First-principles data

Crystal  Symmetry  Functional  Result  lab value
Sn2Bi  Fmmm  r2SCAN+rVV10  V$_{zz}$(Bi) -14.7 ×10²¹ V/m²; EFG asymmetry parameter η at the Bi site 0.48; Bi quadrupolar coupling constant C$_{Q}$ (absolute value) 150 MHz; Bi NQR frequency ν$_{NQR}$ (highest line) 24.4 MHz  -
AsI$_{3}$  P-31m  r2SCAN+rVV10 shifted to the HSE06 gap  refractive index for 589 nm light polarised normal to the c axis 3.67; refractive index along the c axis at 589 nm 3.29  AsI3 (D0_5 type, R-3): refractive index 2.23 (single crystal, along c); AsI3 (hexagonal, R-3): refractive index 2.59 (at 589 nm, in the basal plane, approximate)
HfZr$_{2}$Al  P4/mmm  r²SCAN  incompressibility 104 GPa  -
NiV$_{3}$O$_{8}$  P1  r2SCAN+U shifted to the HSE06 gap  n$_{∞}$ 2.45; high-frequency dielectric constant 6.00; refractive index at 589 nm 2.70; long-wavelength Δn 0.330; double refraction for 589 nm light 0.492; optical absorption edge at 1 μm⁻¹ (direct transitions only) 2.34 eV  -